DFT results

We ran transition-state theory on r2SCAN+rVV10 on the reaction O-[C4H12NSi]* + Ru(acac)3 → O-Ru(acac)2* + [C4H12NSi]acac (Ru(acac)3 = tris(acetylacetonato)ruthenium) at a full inhibitor layer of bis(dimethylamino)dimethylsilane (bound by SiMe2(NMe2)2 + H* → SiC4H12N* + C2H7N; 2.1 per nm²), less one molecule per cell, on a-SiO2 (4.1 OH/nm²) (cell footprint 1.45 nm², gas pressure set to 10 Pa) (remark: not checked against measurements; one patch of a glass that a learned potential made; the reference layer relaxed to a lower form; the slab has a lower form; with estimated vibrations) and found that its log10 of the net rate per site in s⁻¹, ignoring competing reactions (150 °C) is -32.6, its log10 of the net rate per site in s⁻¹, ignoring competing reactions (250 °C) is -27.3 and its log10 of the net rate per site in s⁻¹, ignoring competing reactions (350 °C) is -23.7. We ran transition-state theory on r2SCAN+rVV10 on the reaction Ru(C6H6)(chd) → Ru(chd)* + C6H6* (Ru(C6H6)(chd) = (benzene)(1,3-cyclohexadiene)ruthenium) at a full inhibitor layer of butanethiol (bound by BuSH → C4H9S* + ½ H2; 5.7 per nm²), less one molecule per cell, on clean Ru(0001) (cell footprint 1.57 nm², gas pressure set to 10 Pa) (remark: not checked against measurements; a structure isn't fully relaxed; an upper limit; from a constrained structure, not a true saddle; the final products' energy is unknown; the true top may be higher; with estimated vibrations) and found that its log10 of the net rate per site in s⁻¹, ignoring competing reactions (150 °C) is -17.3, its log10 of the net rate per site in s⁻¹, ignoring competing reactions (250 °C) is -14.4 and its log10 of the net rate per site in s⁻¹, ignoring competing reactions (350 °C) is -12.4. When the reaction Hf(NMe2)4 → C8H23HfN4* + H* (by C-H scission; Hf(NMe2)4 = tetrakis(dimethylamido)hafnium) at a full inhibitor layer of benzotriazole (bound by benzotriazole → C6H5N3*; 2.0 per nm²), less one molecule per cell, on clean W(110) (cell footprint 1.48 nm², gas pressure set to 10 Pa) is calculated with transition-state theory on rev-vdW-DF2//r2SCAN+rVV10 (remark: not checked against measurements; with estimated vibrations), the log10 of the net rate per site in s⁻¹, ignoring competing reactions (150 °C) is 4.1, the log10 of the net rate per site in s⁻¹, ignoring competing reactions (250 °C) is 4.1 and the log10 of the net rate per site in s⁻¹, ignoring competing reactions (350 °C) is 4.0. We ran transition-state theory on r2SCAN+rVV10 on the reaction [C5HF6O2]* + Hf(NMe2)4 → NMe2* + [C5HF6O2]Hf(NMe2)3* (Hf(NMe2)4 = tetrakis(dimethylamido)hafnium) at a full inhibitor layer of hexafluoroacetylacetone (enol) (bound by Hhfac → C5HO2F6* + ½ H2; 2.7 per nm²), less one molecule per cell, on clean Cu(111) (cell footprint 1.48 nm², gas pressure set to 10 Pa) (remark: not checked against measurements; the product can fall back, so it assumes a further step that takes 1 s; with estimated vibrations) and found that its log10 of the net rate per site in s⁻¹, ignoring competing reactions (150 °C) is -4.8, its log10 of the net rate per site in s⁻¹, ignoring competing reactions (250 °C) is -7.4 and its log10 of the net rate per site in s⁻¹, ignoring competing reactions (350 °C) is -9.1. When the reaction MoCl5 → MoCl4* + Cl* at a full inhibitor layer of bis(dimethylamino)dimethylsilane (bound by SiMe2(NMe2)2 → SiC4H12N* + C2H6N*; 1.1 per nm²), less one molecule per cell, on clean TiN(100) surface (cell footprint 1.78 nm², gas pressure set to 10 Pa) is calculated with transition-state theory on r2SCAN+rVV10 (remark: not checked against measurements; the product can fall back, so it assumes a further step that takes 1 s; with estimated vibrations), the log10 of the net rate per site in s⁻¹, ignoring competing reactions (250 °C) is 2.0, the log10 of the net rate per site in s⁻¹, ignoring competing reactions (400 °C) is 1.7 and the log10 of the net rate per site in s⁻¹, ignoring competing reactions (550 °C) is 1.5. When the reaction N-H* + HfCl4 → N-HfCl3* + HCl at a full inhibitor layer of 2,2,6,6-tetramethyl-3,5-heptanedione (enol) (bound by Hthd + NH2* → C11H19O2* + NH3; 1.7 per nm²), less one molecule per cell, on amorphous Si3N4 surface with 4.3 NH2 nm⁻² and 4.3 NH nm⁻² (cell footprint 1.16 nm², gas pressure set to 10 Pa) is calculated with transition-state theory on rev-vdW-DF2//r2SCAN+rVV10 (remark: not checked against measurements; its edge-sharing tetrahedra may be unusually reactive; one patch of a glass that a learned potential made; the reference layer relaxed to a lower form; the slab has a lower form; with estimated vibrations), the log10 of the net rate per site in s⁻¹, ignoring competing reactions (150 °C) is -0.7, the log10 of the net rate per site in s⁻¹, ignoring competing reactions (250 °C) is 1.9 and the log10 of the net rate per site in s⁻¹, ignoring competing reactions (350 °C) is 3.1. We ran transition-state theory on r2SCAN+rVV10 on the reaction O-H* + Ru(tmm)(CO)3 → O-Ru(CO)3(tmm·H)* (Ru(tmm)(CO)3 = tricarbonyl(trimethylenemethane)ruthenium) at a full inhibitor layer of butylphosphonic acid (bound by BuPO3H2 + OH* → PC4H10O3* + H2O; 1.4 per nm²), less one molecule per cell, on amorphous WO3 with 4.1 OH/nm² (model of the native oxide on W) (cell footprint 1.46 nm², gas pressure set to 10 Pa) (remark: not checked against measurements; from a constrained structure, not a true saddle; one patch of a glass that a learned potential made; the product can fall back, so it assumes a further step that takes 1 s; with estimated vibrations) and found that its log10 of the net rate per site in s⁻¹, ignoring competing reactions (150 °C) is 1.1, its log10 of the net rate per site in s⁻¹, ignoring competing reactions (250 °C) is -1.3 and its log10 of the net rate per site in s⁻¹, ignoring competing reactions (350 °C) is -3.3. When the reaction [C4H10O3P]H* + MoO2Cl2 → [C4H10O3P]MoO2Cl* + HCl at a full inhibitor layer of butylphosphonic acid (bound by BuPO3H2 + OH* → PC4H10O3* + H2O; 4.5 per nm²) on hydroxylated m-ZrO2(-111) surface (4.5 bridging OH/nm²) (cell footprint 1.33 nm², gas pressure set to 10 Pa) is calculated with transition-state theory on HSE06-D3(BJ)//r2SCAN+rVV10 (remark: not checked against measurements; a chelated product may be lower; an unconfirmed saddle; the reference layer relaxed to a lower form; the separated products may be too high; with estimated vibrations), the log10 of the net rate per site in s⁻¹, ignoring competing reactions (250 °C) is -2.7, the log10 of the net rate per site in s⁻¹, ignoring competing reactions (400 °C) is -2.1 and the log10 of the net rate per site in s⁻¹, ignoring competing reactions (550 °C) is -1.7. We ran transition-state theory on HSE06-D3(BJ)//r2SCAN+rVV10 on the reaction Mo(cht)(CO)3 → Mo(cht)(CO)2* + CO (Mo(cht)(CO)3 = tricarbonyl(cycloheptatriene)molybdenum) at a full inhibitor layer of butylphosphonic acid (bound by BuPO3H2 + OH* → PC4H10O3* + H2O; 5.4 per nm²) on a-Al2O3 (7.2 OH/nm²) (cell footprint 1.11 nm², gas pressure set to 10 Pa) (remark: not checked against measurements; from a constrained structure, not a true saddle; one patch of a glass that a learned potential made; the final products' energy is unknown; the reference layer relaxed to a lower form; the slab has a lower form; with estimated vibrations) and found that its log10 of the net rate per site in s⁻¹, ignoring competing reactions (150 °C) is -159.1, its log10 of the net rate per site in s⁻¹, ignoring competing reactions (250 °C) is -129.2 and its log10 of the net rate per site in s⁻¹, ignoring competing reactions (350 °C) is -108.8. We ran transition-state theory on r2SCAN+rVV10 on the reaction O-H* + MoO2Br2 → O-MoOBr2(OH)* on amorphous Ta2O5 with 4.7 OH per nm² (1.27 nm² cell, gas at 10 Pa) (remark: this method missed its lab check on sticking probabilities; a higher saddle may lie on the way; includes a surface proton's move; one patch of a glass that a learned potential made; other bonds change too; the product can fall back, so it assumes a further step that takes 1 s; the slab has a lower form; with estimated vibrations) and found that its log10 of the net rate per site in s⁻¹, ignoring competing reactions (150 °C) is 0.1, its log10 of the net rate per site in s⁻¹, ignoring competing reactions (250 °C) is -0.3, its log10 of the net rate per site in s⁻¹, ignoring competing reactions (350 °C) is -2.3 and its log10 of the net rate per site in s⁻¹, ignoring competing reactions (450 °C) is -3.9. We ran transition-state theory on r2SCAN+rVV10 on the reaction MoCl5 → MoCl4* + Cl* on bare TiC(100) (1.21 nm² cell, gas at 10 Pa) (remark: this method missed its lab check on sticking probabilities; the product can fall back, so it assumes a further step that takes 1 s) and found that its log10 of the net rate per site in s⁻¹, ignoring competing reactions (150 °C) is 0.5, its log10 of the net rate per site in s⁻¹, ignoring competing reactions (250 °C) is 2.6, its log10 of the net rate per site in s⁻¹, ignoring competing reactions (350 °C) is 2.5 and its log10 of the net rate per site in s⁻¹, ignoring competing reactions (450 °C) is 2.2. We ran transition-state theory on r2SCAN+rVV10 on the reaction MoO2Cl* + H2 → MoHO2* + HCl on amorphous HfO2 with 6.7 OH per nm², carrying the product of O-H* + MoO2Cl2 → O-MoO2Cl* + HCl (1.19 nm² cell, gas at 10 Pa) (remark: not checked against measurements; no saddle was found; one patch of a glass that a learned potential made) and found that its log10 of the net rate per site in s⁻¹, ignoring competing reactions (150 °C) is -13.2, its log10 of the net rate per site in s⁻¹, ignoring competing reactions (250 °C) is -10.0, its log10 of the net rate per site in s⁻¹, ignoring competing reactions (350 °C) is -7.8 and its log10 of the net rate per site in s⁻¹, ignoring competing reactions (450 °C) is -6.3. When the reaction SnCl4 → SnCl3* + Cl* on Ge(100)-(2×1) with two H per dimer, one on each dimer atom (cell footprint 1.28 nm², gas pressure set to 10 Pa) is calculated with transition-state theory on HSE06-D3(BJ)//r2SCAN+rVV10 (remark: r2SCAN+rVV10 missed its lab check on sticking probabilities; a lower path may exist; with estimated vibrations), the log10 of the net rate per site in s⁻¹, ignoring competing reactions (150 °C) is -12.0, the log10 of the net rate per site in s⁻¹, ignoring competing reactions (250 °C) is -9.7, the log10 of the net rate per site in s⁻¹, ignoring competing reactions (350 °C) is -8.1 and the log10 of the net rate per site in s⁻¹, ignoring competing reactions (450 °C) is -6.9.